GFN1-xTB (tight binding) run on 2H-SiC [P63mc], +1.5% shear strain between [1-100] and [0001] finished: E_strain = 0.852 meV/atom, shear stress component = 1.606 GPa
GGA-PBEsol run on Al2InNP2 [Imm2], +3% biaxial strain parallel to (001) finished: E_strain = 11.77 meV/atom, mean in-plane stress (negative in compression) = 3.411 GPa
r²SCAN run on GeSe2O6 [P2_1/c], +0.5% biaxial strain parallel to (100) finished: E_strain = 0.174 meV/atom, mean in-plane stress (negative in compression) = 0.391 GPa
r²SCAN run on Sb2O5 [Fdd2], +1% biaxial strain in the (001) plane finished: E_strain = 1.023 meV/atom
GGA-PBEsol run on rocksaline MoMgN2, +3% biaxial strain parallel to (10-10) finished: E_strain = 28.89 meV/atom, mean in-plane stress (negative in compression) = 15.27 GPa
r²SCAN run on Mg2SeTe [I-42d], -1.2% biaxial strain parallel to (001) finished: E_strain = 1.170 meV/atom, mean in-plane stress (negative in compression) = -0.532 GPa
r²SCAN run on Pb4Se2STe [Cm], under uniaxial strain of +2% in the [001] direction, other dimensions fixed finished: E_strain = 1.534 meV/atom, stress along the uniaxial loading direction (positive for tension) = 0.778 GPa
GGA-PBEsol run on Sc2AlN3 [Immm], -1.5% uniaxial strain along [001], other dimensions held finished: E_strain = 3.673 meV/atom, stress along the uniaxial loading direction (positive for tension) = -7.403 GPa
r²SCAN run on KClF6 [R-3], +1.5% strain applied along the [11-20] axis finished: E_strain = 0.271 meV/atom, stress along the uniaxial loading direction (positive for tension) = 0.391 GPa
mBEEF run on AlGa2ScN4 [Amm2], -0.75% strain applied along the [100] axis finished: E_strain = 7.436 meV/atom, stress along the uniaxial loading direction (positive for tension) = -1.980 GPa
GGA-PBEsol run on α-SnS [Pnma], +3% biaxial strain parallel to (001) finished: E_strain = 6.520 meV/atom, mean in-plane stress (negative in compression) = 1.443 GPa
SOGGA11 run on TiSi2C3 [P63mc], +1% uniaxial strain along [0001] finished: E_strain = 1.339 meV/atom, stress along the uniaxial loading direction (positive for tension) = 3.893 GPa
r²SCAN+D3(BJ) run on Sb4Se4TeS [P2/m], -1.5% biaxial strain in the (001) plane, other dimensions held finished: E_strain = 4.470 meV/atom, mean in-plane stress (negative in compression) = -1.790 GPa
r²SCAN run on TiSiC2 [P6_3mc], -4.5% biaxial strain parallel to (10-10) finished: E_strain = 55.08 meV/atom, mean in-plane stress (negative in compression) = -17.08 GPa
optB86b-vdW run on AgSc2AsSe2 [I-4m2], +1% uniaxial strain along [100] finished: E_strain = 0.184 meV/atom, stress along the uniaxial loading direction (positive for tension) = 0.209 GPa
GGA-PBEsol run on ZnTe [F-43m], +1.2% uniaxial strain along [110] finished: E_strain = 0.618 meV/atom, stress along the uniaxial loading direction (positive for tension) = 0.761 GPa